- ScInGe [F-43m], on the lattice of ScAuGe: DFT (PBE) electronic density of states near the Fermi level (within about 0.2 eV) 0.758 states/eV per atom, mean Fermi speed 4.691 10⁵ m/s, C11 65.56 GPa, C12 115.5 GPa, C44 -38.79 GPa
- Cr1 N2 Ti1 [P3m1], uniaxially strained by +0.75% along [0001]: PET-OMat-S (machine-learned potential) E_strained − E_unstrained 0.579 meV per atom, axial stress under uniaxial loading (tensile positive) 1.372 GPa